Simulation summary

HfZrO4 [P21/m] by DFT (PBEsol) -> density 7.997 g/cm³, avg. NN distance rNN 2.065 Å, lattice parameter a 5.399 Å, unit-cell parameter b 3.451 Å, lattice parameter c 7.679 Å, lattice angle β of the conventional cell 104.4 °
Al2PSb [R-3m] by SCAN (remark: doubtful: it includes the strain energy of another functional's geometry) -> E_f -0.16 eV per atom
ordered ZnS₀.₂₅Se₀.₅Te₀.₂₅ [No. 25], -1% uniaxial deformation along [100] by GLLB-SC -> electron effective mass 0.14 m_0
ordered Bi₂S₀.₅Se₂.₅, two-dimensional crystal by DFT (PBE) -> EA 5.10 eV
GaAl2B3N6 [Cm], +1.5% uniaxial strain along [100] by DFT (PBE) -> calculated lowest direct band-gap energy E_dir 4.064 eV
ordered In₀.₄Ga₀.₄Al₀.₂Sb [No. 44] by SevenNet-l3i5 (machine-learned potential) (remark: without LO-TO splitting) -> highest Γ-point phonon frequency 268 cm⁻¹
copper(II) oxide [No. 131], with the lattice vectors of AgO by DFT (PBE) -> calculated band gap 0.00 eV
Li₂RhScO₄ [No. 164], with the lattice vectors of Li₂RhAlO₄ by DFT (PBEsol) -> electron effective mass 0.82 m_0